| Crystal | Symmetry | System | Theory | Remark | Result |
|---|---|---|---|---|---|
| Sc6As2PSe3 | #12 | +2.4% uniaxial strain along [100] | DFT-HSE06 | - | softest optical mode frequency at q = 0 (negative if unstable) 96.73 cm^-1 |
| ZrLiSe2 | #164 | -1.5% uniaxial strain along [0001] | DFT-HSE06 | - | softest optical mode frequency at q = 0 (negative if unstable) 147.9 cm^-1 |
| SnNi | #194 | on the lattice of IrSn | PET-OMat-S (machine-learned potential) | - | softest optical mode frequency at q = 0 (negative if unstable) 96.69 cm^-1 |
| Ga3La2Ca | #123 | -2.4% uniaxial strain along [001] | DFT-r2SCAN | - | softest optical mode frequency at q = 0 (negative if unstable) 55.97 cm^-1 |
| SnZrCl6 | R-3 | +1.6% uniaxial strain along [0001], other dimensions held | SOGGA | - | softest optical mode frequency at q = 0 (negative if unstable) 51.17 cm^-1 |
| NiTaSi | #216 | +2% biaxial strain in the (001) plane, other dimensions held | DFT-PBEsol | - | softest optical mode frequency at q = 0 (negative if unstable) 217.6 cm^-1; phonon-limited basal-plane resistivity at 300 K 65.86 μΩ-cm; phonon-limited resistivity along the c axis at 300 K 63.39 μΩ-cm; λep 1.024; 300 K electron mean free path 1.627 nm |
| Pb5C2Ge3 | #8 | - | DFT-PBEsol | - | softest optical mode frequency at q = 0 (negative if unstable) 28.86 cm^-1 |
| TiFeTe | F-43m | - | DFT-PBEsol | - | softest optical mode frequency at q = 0 (negative if unstable) 236.8 cm^-1 |
| CuLi4NBrCl | #44 | - | DFT-r2SCAN | - | softest optical mode frequency at q = 0 (negative if unstable) 88.11 cm^-1; mean clamped-ion dielectric constant 4.069; static refractive index n(0) averaged over directions 2.017 |
| Pd2VHfSi4 | #123 | - | PET-MAD-S 1.6 (machine-learned potential) | - | softest optical mode frequency at q = 0 (negative if unstable) 47.56 cm^-1 |
| ZnAgAu2Zr2Mg2 | #115 | - | PET-MAD-S 1.6 (machine-learned potential) | - | softest optical mode frequency at q = 0 (negative if unstable) 23.13 cm^-1 |
| GeSi11 | #156 | - | PET-MAD-S 1.6 (machine-learned potential) | - | softest optical mode frequency at q = 0 (negative if unstable) 62.16 cm^-1; mean phonon thermal conductivity κph at a temperature of 300 K 75.06 W/(m K); in-plane (⊥ c) lattice thermal conductivity at 300 K 90.81 W/(m K); c-axis lattice thermal conductivity at 300 K 43.56 W/(m K); mean phonon thermal conductivity κph at 300 K, excluding phonon-isotope scattering 82.69 W/(m K) |
| CrZrN | #129 | - | DFT-r2SCAN | doubtful | softest optical mode frequency at q = 0 (negative if unstable) 109.0 cm^-1 |
| BaCaSe2 | P63/mmc | - | DFT-HSE06 | - | softest optical mode frequency at q = 0 (negative if unstable) 51.86 cm^-1 |
| In4AlAsSb4 | R3m | - | PET-OMat-S (machine-learned potential) | - | softest optical mode frequency at q = 0 (negative if unstable) 23.49 cm^-1 |
| GaAl3P3N | Pmm2 | - | DFT-PBEsol | - | softest optical mode frequency at q = 0 (negative if unstable) 89.78 cm^-1 |
| AuSiAs | #160 | -1.5% uniaxial strain along [11-20] | DFT-r2SCAN | - | softest optical mode frequency at q = 0 (negative if unstable) 84.12 cm^-1; mean clamped-ion dielectric constant 11.45; static refractive index n(0) averaged over directions 3.384 |
| FeCo4 | R-3m | on the lattice of IrCo4 | DFT-PBEsol | - | softest optical mode frequency at q = 0 (negative if unstable) 64.85 cm^-1 |
| NiCo2Ge2 | #160 | +1.6% uniaxial strain along [11-20] | DFT-PBEsol | - | softest optical mode frequency at q = 0 (negative if unstable) 134.6 cm^-1 |
| scheelite-type zirconium germanate | - | +4.5% biaxial strain in the (001) plane | DFT-r2SCAN | - | softest optical mode frequency at q = 0 (negative if unstable) 169.8 cm^-1; mean clamped-ion dielectric constant 4.687; static refractive index n(0) averaged over directions 2.165; birefringence n∥ − n⊥ relative to the optic axis -0.063 |
| ZnSe | Fm-3m | +3% biaxial strain in the (001) plane, other dimensions held | DFT (LDA) | - | softest optical mode frequency at q = 0 (negative if unstable) -44.04 cm^-1 |
| Sn4Si3C | #156 | +1.5% biaxial strain in the (0001) plane | MACE-MPA-0 (machine-learned potential) | - | softest optical mode frequency at q = 0 (negative if unstable) 43.59 cm^-1 |
| CuCo2Ta3 | #164 | - | DFT-r2SCAN | - | softest optical mode frequency at q = 0 (negative if unstable) 87.94 cm^-1 |
| chalcopyrite cadmium germanium arsenide | - | +2.4% shear strain between [001] and [110] | DFT-PBEsol | - | softest optical mode frequency at q = 0 (negative if unstable) 41.24 cm^-1 |